| Compound | Space group | System | Functional | Remark | M_tot per cell [μ_B] | Maximum local spin moment [μ_B] |
|---|---|---|---|---|---|---|
| Al1 As2 In7 P6 | R3m, no. 160 | neutral missing In atom (VIn) (site 6 of 7), 48-atom host supercell | r2SCAN+rVV10 | doubtful: the moment doesn't fit the electron count, so bands are partly filled on this k-mesh | 0.556 | 0.109 |